Computed values

[rev-vdW-DF2] Ni(CH3CH(CH2)NC(CH3)NCH(CH3)CH3)(iPr-amd) adsorbed on Al/Ni-terminated NiAl(110), iPr-amd: N,N'-diisopropylacetamidinate: max. C-N bond length (adsorbate) = 1.51 angstrom, Ni–N bond length in the adsorbate = 1.97 angstrom